First-principles data

[r2SCAN] SrMg₂F₆ (C2/m): formation energy = -3.97 eV per atom
[HSE06] InPS3Se (P1): theoretical smallest direct gap = 3.385 eV, shear modulus (Hill average) = 12.25 GPa, Young's modulus (Hill average) = 30.28 GPa, Poisson's ratio (Hill average) = 0.236, longitudinal speed of sound in a polycrystal = 3.232 km/s, transverse speed of sound in a polycrystal = 1.901 km/s
[LDA] MgCu₃S₂TeSe (Pm): density of states within about 0.2 eV of the Fermi level = 0.729 states/eV per atom
[PET-OMat-S (machine-learned potential)] ZnInGaSe₂Te₂ (C2): volume = 30.4 Å³ per atom
[PET-OMat-S (machine-learned potential)] CsTlZn₂P₂ (P-3m1) (remark: without LO-TO splitting): highest zone-center phonon frequency = 301 cm⁻¹
[HSE06] Ag₂CdGeSe₃Te (Cm), +1% [100] uniaxial strain, lateral dimensions fixed: theoretical smallest direct gap = 0.719 eV, energy relative to the unstrained cell = 0.576 meV/atom, uniaxial stress, positive in tension = 0.734 GPa
[rVV10] carbon diselenide (P4₂/mnm), at a pressure of 1 GPa: volume = 26.7 Å³ per atom
[LDA (VWN)] Ir₃CuAl₄ (P2/m): density of states within about 0.2 eV of the Fermi level = 0.349 states/eV per atom
[optB86b-vdW] LaIrIn₂ (Cmcm): density of states within about 0.2 eV of the Fermi level = 0.638 states/eV per atom
[PBEsol] Sr₃Li₂Fe₂O₅Se₂ (I4/mmm): formation energy = -1.92 eV per atom
[rev-vdW-DF2] WReSe₄, sheet: density of states within about 0.2 eV of the Fermi level = 0.385 states/eV per atom
[HSE06] MgRuO₄ (I4₁/amd): theoretical band gap = 2.03 eV
[AM05] Ru₂NiAl₃ (P4/mmm), +0.8% [001] uniaxial strain: theoretical band gap = 0.00 eV
[MACE-MPA-0 (machine-learned potential)] Sc₄AsTe₂Se (I4/mmm): bulk modulus = 65 GPa
[PET-MAD-S 1.6 (machine-learned potential)] Ti2RuNiBi2 (I-42d), +1.6% biaxial strain in the (001) plane: energy relative to the unstrained cell = 6.180 meV/atom, mean in-plane stress, positive in tension = 3.171 GPa
[PET-OMat-S (machine-learned potential)] Ti₂CoAl₅ (P4/mmm): formation energy = -0.42 eV per atom
[PBEsol] InAlNAs (Pmm2): lowest optical phonon at the zone centre (negative if imaginary) = 109.8 cm⁻¹
[r2SCAN] KBiSTe (R3m) (remark: without LO-TO splitting): highest zone-center phonon frequency = 207 cm⁻¹
[rev-vdW-DF2] Ge₃AsO₄F₃ (R3): volume = 16.7 Å³ per atom
[GLLB-SC] C₆H₁₄S₅ (C2), at a pressure of 3 GPa: theoretical band gap = 5.77 eV
[r2SCAN] SbTe (Fm-3m): theoretical band gap = 0.00 eV
[r2SCANh] LiIrSe₂ (P-3m1), at a pressure of 4 GPa: theoretical band gap = 1.49 eV
[r2SCAN] ordered SnSe₀.₈Te₀.₂ (I4/mmm): theoretical band gap = 0.00 eV [experimental value: SnSe0.8Te0.2 (alloy, Pnma): optical gap 0.6 eV (298 K, Te content approximately 20%, near solubility limit)]
[PBEsol] CaMnAsH (P4/nmm) (remark: without LO-TO splitting): highest zone-center phonon frequency = 1026 cm⁻¹
[mTASK] CoPtNi2Si4 (I4mm), +2.4% biaxial strain in the (001) plane, other dimensions held: density of states within about 0.2 eV of the Fermi level = 0.257 states/eV per atom
[PBEsol] UCoGa₅ (P4/mmm), biaxially strained by +1.5% in the (001) plane: density of states within about 0.2 eV of the Fermi level = 0.622 states/eV per atom, energy relative to the unstrained cell = 5.039 meV/atom, mean in-plane stress, positive in tension = 3.215 GPa
[SOGGA11] ordered Cd₀.₆Hg₀.₄S₀.₆Te₀.₄ (I-4m2), +2.4% [001] uniaxial strain, lateral dimensions fixed: energy relative to the unstrained cell = 1.764 meV/atom, uniaxial stress, positive in tension = 1.109 GPa
[rev-vdW-DF2] orthorhombic silicon disulfide (Ibam), -4.5% biaxial strain in (010), no Poisson relaxation (remark: doubtful: it relaxed to a cell whose proportions differ from the given one's by over 8%): theoretical smallest direct gap = 2.788 eV
[HSE06] Mg₂ZnGeO₄ (C2/m): theoretical smallest direct gap = 3.623 eV, median energy of the optical transitions = 7.909 eV
[r2SCAN] Pb₃SSe₂ (P-3m1), biaxially strained by +1.5% in the (0001) plane: energy relative to the unstrained cell = 2.968 meV/atom, mean in-plane stress, positive in tension = 1.121 GPa
[HSE06] CsRbAg2SSe (Amm2): theoretical band gap = 2.64 eV
[TPSS] MgV3N (Pm-3m): density of states within about 0.2 eV of the Fermi level = 1.184 states/eV per atom, spin polarisation near the Fermi level = -5.25 %, largest spin moment on one atom = 0.441 μB